Calculated properties

When an ultrathin sheet of orthorhombic ordered W₀.₅Mo₀.₅Se₂ [Pmma] (1-layer slab) is calculated with rev-vdW-DF2, the mh* (harmonic average over directions) is 0.552 m_0.
When trigonal SnHfTi₂O₈ [P3m1] is calculated with MS2, the mh* (harmonic average over directions) is 1.587 m_0.